Simulation summary

## zincblende indium phosphide (F-43m), K_In center
HSE06 results
K–P nearest-neighbour bond length for charge 0: 2.94 angstrom
magnitude of the K displacement from its lattice site for defect charge 0: 1.28 angstrom
K–P nearest-neighbour bond length for charge -1: 2.80 angstrom
magnitude of the K displacement from its lattice site for defect charge -1: 1.03 angstrom
K–P nearest-neighbour bond length for charge -2: 2.85 angstrom
magnitude of the K displacement from its lattice site for defect charge -2: 0.96 angstrom

## V_N near the Al0.25Ga0.75N/GaN(0001) interface, with the Al0.25Ga0.75N pseudomorphic, 6.1 Å into the Al0.25Ga0.75N from interface 1, the Ga face, (0001), of GaN against Al0.25Ga0.75N, at a site bonded to 1 Al + 3 Ga
HSE06 results
remark: one site in one model; a metastable level; this method missed its lab check
Franck–Condon (vertical) charge transition level, +2 → +1, above the GaN valence band edge: 1.45 eV
relaxation energy after the vertical transition from charge +2 to +1: 1.00 eV
mass-weighted distortion ΔQ (+2/+1): 3.7 amu^½ Å

## NH2/NH-terminated amorphous Si3N4 (4.3 NH2/nm², 4.3 NH/nm²), reaction [C7H5O2]* + Ru(tmm)(CO)3 → [C7H5O2]Ru(tmm)(CO)2* + CO (Ru(tmm)(CO)3 = tricarbonyl(trimethylenemethane)ruthenium) at a full inhibitor layer of benzoic acid (bound by PhCOOH + NH2* → C7H5O2* + NH3; 4.3 per nm²), less one molecule per cell,, 1.16 nm² cell, gas at 10 Pa
transition-state theory on r2SCAN+rVV10 results
remark: not checked against measurements; its edge-sharing tetrahedra may be unusually reactive; one patch of a glass that a learned potential made; the slab has a lower form; with estimated vibrations
log10 of the site-normalised net rate (s⁻¹) at 150 °C, parallel reactions not considered: -16.9
log10 of the site-normalised net rate (s⁻¹) at 250 °C, parallel reactions not considered: -13.7
log10 of the site-normalised net rate (s⁻¹) at 350 °C, parallel reactions not considered: -11.5

## cleavage of adsorbed CH3C into CH3* and C* at the PtSi(011) surface terminated by Si atoms (Miller indices for b < a < c)
rev-vdW-DF2 results
breaking C–C bond length in the transition state: 2.04 angstrom
absolute value of the transition-state imaginary frequency, frozen slab: 518 cm^-1
net atomic Bader charges summed over the adsorbate in the transition state: -1.53 e
ΔZPE‡ (forward): -0.11 eV

## atomic F adsorbed on amorphous Al2O3 with 7.2 OH per nm², coverage 0.90 per nm²
RPBE-D3//r2SCAN+rVV10 results
remark: not checked against measurements; one small patch, and a learned potential made the glass; the surface is metastable, as it has a lower form; a bond of the surface opens
energy of adsorption, negative when adsorption is favorable: -2.52 eV
adsorption energy relative to ½ F2: -1.54 eV

## gas-phase ion-pair formation e⁻ + Y(OMe) → Y⁺ + OCH3⁻ + e⁻
CCSD(T)//ωB97X-D3(BJ) results
remark: not checked against measurements; a ground state's spin is unsure
thermochemical onset at 0 K: 9.88 eV

## free-standing monolayer h-BN with a four-atom hole (one N and its three neighbours) whose 6 rim atoms each carry one H, plus one adsorbed Li atom
r2SCAN+rVV10 results
remark: not checked against measurements
through-plane migration barrier across the sheet from the landing site: 0.54 eV

## the reaction CHOH* → HCO* + H* on Al-terminated Al3Ti(110)
harmonic transition-state theory on RPBE//rev-vdW-DF2 results
log10 of the forward rate coefficient in s⁻¹ at 200 °C: 6.7
log10 of the forward rate coefficient in s⁻¹ at 300 °C: 7.7
log10 of the forward rate coefficient in s⁻¹ at 400 °C: 8.4
log10 of the reverse rate constant in s⁻¹ at 300 °C, per site at unit coverages: 2.9

## acetone adsorbed on Si(100)-(2×1), with one OH and one H on each dimer, and every OH on the same side of the row, coverage 0.85 per nm², reacted: C3H7O (with H from the surface, on Si)
HSE06-D3//r2SCAN+rVV10 results
remark: not checked against measurements; other products may be lower
ΔE_ads, reactive, from the gas phase (exothermic < 0): -1.72 eV

## trigonal yttrium oxyfluoride, W_Y center
r2SCAN results
W–O nearest-neighbour bond length for charge +3: 1.81 angstrom
magnitude of the W displacement from its lattice site for defect charge +3: 0.27 angstrom
W–O nearest-neighbour bond length for charge +2: 1.83 angstrom
magnitude of the W displacement from its lattice site for defect charge +2: 0.23 angstrom
W–O nearest-neighbour bond length for charge -1: 1.93 angstrom
magnitude of the W displacement from its lattice site for defect charge -1: 0.98 angstrom

## isolated neutral Mg–Au diatomic system, lowest electronic state found, spin-unrestricted
scalar-relativistic r2SCAN results
expectation value of the total spin-squared operator S² at r = 0.25 Å: 0.76
expectation value of the total spin-squared operator S² at r = 0.3 Å: 3.75
expectation value of the total spin-squared operator S² at r = 0.35 Å: 3.75
expectation value of the total spin-squared operator S² at r = 0.4 Å: 0.76
expectation value of the total spin-squared operator S² at r = 0.45 Å: 3.76
expectation value of the total spin-squared operator S² at r = 0.5 Å: 3.76

## gaseous Rh(EtCp)2⁺, cation of: bis(ethylcyclopentadienyl)rhodium
ωB97M-V//ωB97X-D3(BJ) results
multiplicity of the electronic ground state: 1

## gaseous Y(vinyl)Cl2, name: dichloro(vinyl)yttrium
ωB97X-D3(BJ) results
q_Hirshfeld(Y): 0.81 e
sum of Hirshfeld atomic charges over the vinyl group: -0.18 e
Hirshfeld charge per Cl atom: -0.32 e

## surface reaction cyclo[CH(SiI2)CHCHCHCH](ads) → cyclo[CH(SiI)CHCHCHCH](ads) + I(ads) on CoSi(100) with mixed Co/Si termination
optB88-vdW//rev-vdW-DF2 results
remark: not checked against measurements; a bond is so stretched that an adsorbate may be little more than its pieces
energy change of the surface reaction, each species adsorbed on its own: -0.04 eV

## amorphous Ga-Zn oxide (Ga:Zn = 1:1), Ga atom (with a share of the trapped electrons; neighbours O at 1.86, 1.87 and 1.88 Å; nearest metal Ga at 2.51 Å; 1.59 Å from the defect) at an O vacancy (charge 0; the missing O was bonded to 2 Ga and 2 Zn; nearest metals Ga at 1.4 Å, Ga at 1.6 Å, Zn at 2.3 Å, Zn at 2.8 Å and Zn at 2.9 Å)
LAK ΔSCF on r2SCAN geometries results
remark: not checked against measurements; a learned potential made the glass
gallium 2p core-level binding energy minus its mean value in the film without defects: -0.48 eV

## an isolated pair of neutral Cd and Tl atoms, lowest electronic state found, spin-unrestricted
scalar-relativistic r2SCAN results
expectation value of the total spin-squared operator S² at r = 0.9 Å: 0.75
expectation value of the total spin-squared operator S² at r = 1 Å: 0.76
expectation value of the total spin-squared operator S² at r = 1.1 Å: 0.76
expectation value of the total spin-squared operator S² at r = 1.2 Å: 0.76
expectation value of the total spin-squared operator S² at r = 1.3 Å: 3.76
expectation value of the total spin-squared operator S² at r = 1.4 Å: 3.76

## SrZrO3 (perovskite), (001) film at -1% biaxial strain, space group P21/m, pseudocubic axes a ≤ b
PBEsol results
remark: not checked against measurements
length of lattice vector a: 4.049 angstrom
lattice constant b: 4.049 angstrom
lattice parameter c: 4.121 angstrom
cell volume divided by the number of formula units: 67.55 Å³
mean interoctahedral B–X–B bond angle: 154.6 °
maximum deviation of the cell angles from 90°: 0.5 °

## Ir (Fm-3m), free-standing 0.77 nm thick (100) film, 4 atomic layers, 300 K, current along [011]
r2SCAN results
remark: not checked against measurements
ballistic-limit G/W (chemical potential shift Δμ = -0.2 eV): 20.0 G₀/nm
ballistic-limit G/W (chemical potential shift Δμ = -0.1 eV): 22.0 G₀/nm
ballistic-limit G/W (chemical potential shift Δμ = +0.1 eV): 21.0 G₀/nm
ballistic-limit G/W (chemical potential shift Δμ = +0.2 eV): 18.1 G₀/nm

## ZrCp(NMe2)3 adsorbed on amorphous SiO2 with 4.1 OH per nm², coverage 0.69 per nm², intact
r2SCAN+rVV10 results
remark: one small patch, and a learned potential made the glass; the surface is metastable, as it has a lower form; at best metastable, as a reacted form is lower in r2SCAN+rVV10
net Bader charge of the adsorbate: 0.20 e
vacuum energy level shift on adsorption: -0.85 eV

## (110) slab in vacuum with 10 cation layers cleaved from bulk rock-salt MgO (space group Fm-3m), 2×2 cell, with 2 HF taken up on each face per 50 Å² cell
r2SCAN on r2SCAN+rVV10 geometries results
remark: not checked against measurements
surface energy (mean of both faces, relative to the crystal and free HF at 0 K): 0.41 J/m^2
energy relative to the bulk rock salt (Fm-3m) phase and free HF at 0 K: 63.0 meV per cation
adsorption energy per HF relative to the bare film (negative if favorable): -3.267 eV

## m-ZrO2(-111) hydroxylated with 4.5 bridging OH nm⁻², H2 adsorbed on a full inhibitor layer of 3-hexyne (bound by hexyne + H* → C6H11*; 3.0 per nm²), 1.33 nm² cell, gas at 10 Pa
transition-state theory on HSE06-D3(BJ)//r2SCAN+rVV10 results
remark: r2SCAN+rVV10 missed its lab check on layers' densities and losses
log10 θ_mol,eq (fractional, non-reactive) at 250 °C: -9.6

## amorphous In-Ga-Zn oxide (In:Ga:Zn = 1:1:4), O atom (bonded to 1 In and 3 Zn; 2.84 Å from the defect) at an O vacancy (charge +2; the missing O was bonded to 2 In and 2 Zn; nearest metals Zn at 2.4 Å, In at 2.4 Å, In at 2.4 Å, Zn at 2.9 Å and Zn at 3.4 Å)
r2SCAN results
remark: such values missed their lab check; a learned potential made the glass; the sign means little, as η is near 1
¹⁷O quadrupole coupling constant (C_Q): 3.27 MHz
quadrupolar asymmetry: 0.91

## ring cleavage of surface-bound cyclo[C(CC)CCC(CH3)(O)CHCH] to give the open-chain species CH3C(O)CHCHC(CC)CC* on Ru(10-11)
RPBE//rev-vdW-DF2 results
transition-state energy relative to the adsorbed reactant: 0.92 eV

## Gd,Ga-codoped polar orthorhombic (Pca2_1) Hf0.5Zr0.5O2 with Gd on 6.25% and Ga on 6.25% of the cation sites and compensating vacancies on 3.12% of the O sites, stress-free, one quasi-random Hf14Zr14Gd2Ga2O62 cell
LDA results
remark: not checked against measurements
average high-frequency dielectric constant ε_∞: 5.19

## gas-phase dissociation RuMe(CO)⁺ → RuMe + CO⁺
ωB97M-V//ωB97X-D3(BJ) results
remark: not checked against measurements
0 K dissociation energy: 8.66 eV

## clean (110) surface of RuAl, surface Ru atom (bonded to 6 Al and 4 Ru, and to O of the adsorbate; 0.1 Å above the adsorbate-free surface's top heavy atom) beside intact adsorbed MeOH, coverage 1.00 per nm²
r2SCAN on r2SCAN+rVV10 geometries results
ground-state QTAIM charge of Ru: -1.53 e
final-state partial charge on Ru from Bader analysis, including the charge of the core hole: -1.38 e

## gas-phase dissociative ionization e⁻ + ZnCl(NMe2) → Zn(NMe2)⁺ + Cl + 2 e⁻
B2GP-PLYP-D3(BJ)//ωB97X-D3(BJ) results
remark: not checked against measurements
thermochemical onset at 0 K: 11.78 eV

## [Ru(H2O)6]²⁺(aq) + C6H5N3(aq) ⇌ [Ru(C6H5N3)(H2O)5]²⁺(aq) + H2O, ligand, in any protonation state: benzotriazole
ωB97M-V/C-PCM//B3LYP-D4 with no outer waters results
remark: the same calculation in ωB97M-V/SMD missed its lab check
log K for binding at 25 °C: 6.5

## wurtzite GaN containing 16.7 at.% erbium relative to total cations, stress-free, one quasi-random Ga40Er8N48 cell, uniform polarization reversal through the layered hexagonal structure
PBEsol results
remark: the same calculation in r2SCAN+rVV10 missed its lab check; real films switch at far lower fields
E_c,int from the path's maximum slope, forward direction: 29.3 MV/cm
intrinsic coercive field from the maximum slope of the switching path, backward: 29.2 MV/cm

## gas-phase IrFCl3 fragmenting into IrFCl2 and atomic chlorine
PBE0-D3(BJ)//ωB97X-D3(BJ) results
remark: not checked against measurements
0 K bond dissociation energy: 2.52 eV

## fcc Ir(111) / 1 atomic plane of bcc Mo(110) / fcc Ir(111) junction, listed from the bottom up, matched at 15:14:15 surface cells, strained by up to 1.4%, each crystal's close-packed rows turned from the last one's by 11° then 11°, the two leads twinned
r2SCAN results
remark: an idealized interface; a layer is distorted or partly rebuilt
interface distance d_int between Mo and the bottom Ir: 2.18 angstrom
shortest Ir–Mo distance across the interface between the lower Ir and the Mo layer: 2.67 angstrom

## polar orthorhombic (Pca21) HfO2 with Si on 6.25% of the cation sites, (001) film at -1% biaxial strain, one quasi-random Hf30Si2O64 cell, single domain, axis 1 the long one and 3 along the polarization as counted from fluorite
PBEsol results
remark: not checked against measurements
C44: 85 GPa
C55: 63 GPa
C66: 113 GPa